Computed values

1. YScIn2N4 in R3m, (0001) plane strained biaxially by +2%: MACE-MPA-0 (machine-learned potential) volume 13.5 A^3/atom
2. RuPdNi2B2 in Fmm2, (010) plane strained biaxially by -1.6%: r²SCAN volume 9.9 A^3/atom